Task: estimate the Boltzmann equation in r²SCAN, with Mg's mass set to 112.4 result for Cd2Mg2TeSe3 (#5) (temperature: 300, mass of: Mg, mass: 112.4).
Answer: directionally averaged κL at room temperature from the r2SCAN phonon BTE with one element's mass altered 5.79 W/(m K), maximum directional κL at room temperature from the r2SCAN phonon Boltzmann transport equation with one element's mass modified 6.04 W/(m K), lattice thermal conductivity along the least conductive direction at room temperature (BTE, r2SCAN, one element's atomic mass modified) 5.52 W/(m K), ratio of maximum to minimum directional lattice thermal conductivity at room temperature from the Boltzmann transport equation with r2SCAN and an altered atomic mass for one element 1.10, r2SCAN BTE isotope-pure κph at room temperature, averaged over directions, with one element assigned a different mass 5.91 W/(m K) and mean phonon Γ/ω at room temperature (r2SCAN BTE, atomic mass of one species altered) 2.00 %